According to harmonic transition-state theory on r²SCAN+rVV10//rev-vdW-DF2, AlH(CH$_3$)$_2$(ads) → AlH(CH$_3$)(ads) + CH$_3$(ads) on the Al-terminated (110) surface of Al$_3$Ta at a CH$_3$ precoverage of 8.6 nm⁻² (1.4 nm² cell) (remark: the same calculation in rev-vdW-DF2 missed its lab check on clean surfaces' barriers; the layer has a lower arrangement that the search missed; the surface itself rearranges; the layer rearranges into a higher form than its reference, and a lower one may exist; any barrier to entering the layer is left out; only an estimate, as no saddle converged; may be too fast, as any rise to the separated fragments isn't counted; a reactant or product has no intact minimum) has a log10 of the reactive sticking probability at 300 °C, assuming no blocking by the layer of -6.8.
At the harmonic transition-state theory on RPBE//rev-vdW-DF2 level, TiBr$_4$* → TiBr$_3$* + Br* over Al-terminated Al$_3$Ti(110) in the presence of 7.1 CH$_3$ per nm² (1.4 nm² cell) (remark: the layer has a lower arrangement that the search missed; the search may have missed a lower arrangement of the layer; the layer is metastable; getting through the layer probably has a higher barrier; may be too fast, as any rise to the separated fragments isn't counted) shows a log10 of the reactive sticking probability at 300 °C, assuming no blocking by the layer of -38.0.
At the harmonic transition-state theory on rev-vdW-DF2 level, SiHCl$_3$* → SiCl$_3$* + H* over Si-terminated TaSi$_2$(10$\bar{1}$2) in the presence of 7.9 CH$_3$ per nm² (1.53 nm² cell) (remark: this method missed its lab check on clean surfaces' barriers; the layer has a lower arrangement that the search missed; the surface itself rearranges; the barrier may be too low, as DFT didn't follow the whole path; may be too fast, as any rise to the separated fragments isn't counted) shows a log10 of the reactive sticking probability at 300 °C, assuming no blocking by the layer of -8.7.
According to harmonic transition-state theory on optB88-vdW//rev-vdW-DF2, the reaction H$_2$O* → OH* + H* on Si-terminated IrSi(011) (axes b < a < c) precovered with 15.3 Si per nm² (1.57 nm² cell) (remark: the same calculation in rev-vdW-DF2 missed its lab check on clean surfaces' barriers; the layer is metastable) has a log10 of the fraction of gas-phase collisions with the surface that lead to reaction at 300 °C of -0.6.
At the harmonic transition-state theory on RPBE//rev-vdW-DF2 level, the reaction WOCl4* → WCl4* + O* on Si-terminated tetragonal WSi2(112) precovered with 7.2 H per nm² (1.24 nm² cell) (remark: the layer rearranges into a higher form than its reference, and a lower one may exist; any barrier to entering the layer is left out; DFT didn't follow the whole path; may be too fast, as any rise to the separated fragments isn't counted) shows a log10 of the reactive sticking probability at 300 °C, assuming no blocking by the layer of -16.9.
According to harmonic transition-state theory on optB88-vdW//rev-vdW-DF2, HCHO(a) → CH$_2$(a) + O(a) on the Mo(110) surface with a preadsorbed fluorine density of 10.7 atoms/nm² (1.12 nm² cell) (remark: the same calculation in rev-vdW-DF2 missed its lab check on clean surfaces' barriers; the layer has a lower arrangement that the search missed; the layer rearranges into a higher form than its reference, and a lower one may exist; any barrier to entering the layer is left out) has a log10 of the reactive sticking probability at 300 °C, assuming no blocking by the layer of 0.0.
At the harmonic transition-state theory on rev-vdW-DF2 level, the reaction Ru(Me-amd)2(CO)2* → Ru(CH3NC(CH3)NCH2)(Me-amd)(CO)2* + H* on Ru(10-15) precovered with 10.6 B per nm² (1.69 nm² cell, Me-amd: N,N'-dimethylacetamidinate) (remark: this method missed its lab check on clean surfaces' barriers; the barrier may be far too high, as the path may not begin at the reactant's lowest pose; the surface itself rearranges; the search may have missed a lower arrangement of the layer; may be too fast, as any rise to the separated fragments isn't counted) shows a log10 of the fraction of gas-phase collisions with the surface that lead to reaction at 300 °C of 0.0.
At the harmonic transition-state theory on RPBE//rev-vdW-DF2 level, the reaction Ru(C6H6)(chd)* → Ru(chd)* + C6H6* on Al-terminated RuAl(100) precovered with 4.3 C2H5 per nm² (1.61 nm² cell, chd: 1,3-cyclohexadiene) (remark: the barrier may be too high, as the path starts above the reactants' lowest state; the saddle has no imaginary mode on a rigid slab; may be too fast, as any rise to the separated fragments isn't counted) shows a log10 of the reactive sticking probability at 300 °C, assuming no blocking by the layer of -41.2.
According to harmonic transition-state theory on rev-vdW-DF2, N$_2$H$_4$ decomposition (N$_2$H$_4$* → 2 NH$_2$*) on Ir(111) predosed with 1.2 EtCp per nm² (1.61 nm² cell) (remark: this method missed its lab check on clean surfaces' barriers; any barrier to entering the layer is left out) has a log10 of the reactive sticking probability at 300 °C, assuming no blocking by the layer of 0.0.
According to harmonic transition-state theory on RPBE//rev-vdW-DF2, the reaction Al(C$_2$H$_5$)$_3$* → Al(C$_2$H$_5$)$_2$* + C$_2$H$_5$* on the Al/Ir termination of IrAl(110) precovered by C$_2$H$_5$ at 3.9 per nm² (1.02 nm² cell) (remark: may be too fast, as any rise to the separated fragments isn't counted) has a log10 of the reactive sticking probability at 300 °C, assuming no blocking by the layer of -22.9.
According to harmonic transition-state theory on rev-vdW-DF2, the reaction Rh(acac)(cod)* → Rh(cod)* + acac* on Rh(211) precovered with 7.9 O per nm² (1.78 nm² cell, acac: acetylacetonate, cod: 1,5-cyclooctadiene) (remark: this method missed its lab check on clean surfaces' barriers; any barrier to entering the layer is left out; only an estimate, as no saddle converged; may be too fast, as any rise to the separated fragments isn't counted) has a log10 of the reactive sticking probability at 300 °C, assuming no blocking by the layer of 0.0.
At the harmonic transition-state theory on rev-vdW-DF2 level, the reaction AlCpI2* → AlI2* + (Cp)* on Al-terminated NiAl(100) (remark: this method missed its lab check on barriers) shows a log10 of the fraction of gas-phase collisions with the surface that lead to reaction at 300 °C of 0.0.
According to harmonic transition-state theory on r²SCAN+rVV10//rev-vdW-DF2, SiH$_3$CH$_3$* dissociation to CH$_3$* and SiH$_3$* on the Si-terminated CoSi$_2$(111) surface at a precoverage of 9.9 Cl nm⁻² (1.12 nm² cell) (remark: the same calculation in rev-vdW-DF2 missed its lab check on clean surfaces' barriers; the layer has a lower arrangement that the search missed; the surface itself rearranges; may include a further rebuilding of the surface; no saddle, and the path may rise further) has a log10 of the reactive sticking probability at 300 °C, assuming no blocking by the layer of -28.1.
According to harmonic transition-state theory on RPBE//rev-vdW-DF2, the reaction AlCl3* → AlCl2* + Cl* on Al/Sc-terminated Al3Sc(111) precovered with 2.5 (MeCp) per nm² (2.03 nm² cell) (remark: the saddle has no imaginary mode on a rigid slab; the surface itself rearranges; the layer rearranges into a higher form than its reference, and a lower one may exist; may include a further rebuilding of the surface; may be too fast, as any rise to the separated fragments isn't counted) has a log10 of the reactive sticking probability at 300 °C, assuming no blocking by the layer of -6.9.
At the harmonic transition-state theory on rev-vdW-DF2 level, dissociation of adsorbed Si$_3$H$_8$ into adsorbed SiH$_3$SiH$_2$ and SiH$_3$ on the Si-terminated (111) surface of C54 TiSi$_2$ carrying 10.3 CH$_3$ per nm² (1.36 nm² cell) (remark: this method missed its lab check on clean surfaces' barriers; the layer has a lower arrangement that the search missed; the surface itself rearranges; may include a further rebuilding of the surface; only an estimate, as no saddle converged) shows a log10 of the reactive sticking probability at 300 °C, assuming no blocking by the layer of -25.2.
According to harmonic transition-state theory on optB88-vdW//rev-vdW-DF2, the SiH$_3$CH$_3$* → CH$_3$* + SiH$_3$* step on Si-terminated NiSi$_2$(111) already holding 5.2 CH$_2$CHCH$_2$* per nm² (1.15 nm² cell) (remark: the same calculation in rev-vdW-DF2 missed its lab check on clean surfaces' barriers; the layer has a lower arrangement that the search missed; the barrier may be too high, as the path starts above the reactants' lowest state; the layer rearranges into a higher form than its reference, and a lower one may exist; the search may have missed a lower arrangement of the layer) has a log10 of the reactive sticking probability at 300 °C, assuming no blocking by the layer of -31.7.
According to harmonic transition-state theory on RPBE//rev-vdW-DF2, the reaction HN(CH3)2* → N(CH3)2* + H* on Al-terminated γ-TiAl(110) precovered with 8.8 C per nm² (1.37 nm² cell) (remark: the layer has a lower arrangement that the search missed; the surface itself rearranges; counts from the reactant's rearranged layer; may include a further rebuilding of the surface; the layer is metastable; any barrier to entering the layer is left out) has a log10 of the reactive sticking probability at 300 °C, assuming no blocking by the layer of 0.0.
According to harmonic transition-state theory on RPBE//rev-vdW-DF2, the reaction AlCpI2* → AlCpI* + I* on Al/Cu-terminated η2-CuAl(001) (axes b < c < a) (remark: the barrier may be too low, as DFT didn't follow the whole path) has a log10 of the fraction of gas-phase collisions with the surface that lead to reaction at 300 °C of 0.0.
At the harmonic transition-state theory on RPBE//rev-vdW-DF2 level, the reaction SiH3Cl* → SiH3* + Cl* on Si-terminated tetragonal MoSi2(112) precovered with 9.7 CO per nm² (1.24 nm² cell) (remark: the layer has a lower arrangement that the search missed; the surface itself rearranges; counts from the reactant's rearranged layer; the top may be too high, as its layer is in a higher form than the reactant's; may include a further rebuilding of the surface; only an estimate, as no saddle converged) shows a log10 of the reactive sticking probability at 300 °C, assuming no blocking by the layer of -32.9.
At the harmonic transition-state theory on r²SCAN+rVV10//rev-vdW-DF2 level, the reaction Cu(dmap)2* → Cu(dmap)* + dmap* on Al-terminated θ-CuAl2(001) precovered with 21.9 Cu per nm² (1.83 nm² cell, dmap: 1-dimethylamino-2-propoxide) (remark: the same calculation in rev-vdW-DF2 missed its lab check on clean surfaces' barriers; the layer has a lower arrangement that the search missed; the saddle has no imaginary mode on a rigid slab; the layer rearranges into a lower form than its reference; the layer is metastable; may be too fast, as any rise to the separated fragments isn't counted) shows a log10 of the fraction of gas-phase collisions with the surface that lead to reaction at 300 °C of 0.0.
According to harmonic transition-state theory on RPBE//rev-vdW-DF2, the Ti(CH$_3$)Cl$_3$* fragmentation step giving TiCl$_3$* + CH$_3$* on a Ti$_5$Si$_3$(0001) slab with an Si/Ti mixed termination (remark: a stray imaginary mode, so a lower structure may lie near; the program warned about an electronic state; it probably has a faster way to split) has a log10 of the fraction of gas-phase collisions with the surface that lead to reaction at 300 °C of 0.0.